Formula & Space group & Case & Theory & Remark & Result & experiment \\
\hline
Ti3SnO8 (titanium tin oxide) & #3 & (021)-oriented surface & r2SCAN & - & specific surface energy 1.3 J/m^2 & - \\
Ni3GeSe2 & P63/mmc & - & r2SCAN & - & modulus of elasticity in shear 15 GPa; elastic modulus 41 GPa & - \\
Zn36SiSe35 & #157 & - & r2SCAN & - & total magnetic moment per atom 0.0 μB per atom & - \\
Na2NiN (sodium nickel nitride) & #164 & - & r2SCAN & - & lowest energy change on exchanging the positions of two dissimilar atoms 2.52 eV & - \\
Er2SiO5 & #15 & - & r2SCAN & - & mass per unit volume 7.35 g/cm3 & density = 6.8 g/cm³ \\
TbNi4B (terbium nickel boride) & #191 & - & r2SCAN & - & ΔEf -0.5 eV per atom & - \\
Dy2Ti2O7 & Fd-3m & - & HSE06 & 4f levels left out & calculated Eg^dir 4.51 eV; bandgap calculated with spin–orbit coupling (SOC) 4.49 eV & - \\
intermetallic Ta4Mo3Os & #47 & - & r2SCAN & - & mass per unit volume 15.16 g/cm3; energy above the lowest-energy combination of other phases 13 meV per atom; cohesive energy per atom 7.43 eV per atom; N(EF) 0.45 per eV per atom & - \\